Simulation summary

[DFT (r2SCAN)] MgRh2SnO6 (R3), at 600 K: ω at 50% κph accumulation (100 nm grains) = 95 cm^-1, ω at 90% κph accumulation (100 nm grains) = 201 cm^-1
[r²SCAN+U] CaZnFe(AsO₄)₂(O₂) (No. 2): largest phonon frequency in the Brillouin zone = 1190 cm^-1, centroid of the phonon DOS = 385 cm^-1, Debye temperature from the mean lattice vibrational frequency = 738 K, maximum phonon gap = 231 cm^-1, E_ZPE = 71.5 meV per atom, constant-volume specific heat capacity at 298 K = 0.590 J/(g K)
[PBEsol with spin–orbit coupling] Hf₂Nb₂Zn (No. 139): phonon energy ħω below which 50% of the resistivity ρ(77 K) arises = 12 meV
[DFT (r2SCAN)] orthorhombic perovskite lanthanum yttriate, Y 3d photoelectron line, reference: yttrium, in space group 194: binding energy relative to the valence band maximum = 154.23 eV, XPS chemical shift = -1.57 eV, core-level binding energy shift due to initial-state effects = -3.95 eV, final-state screening contribution to the chemical shift = 2.38 eV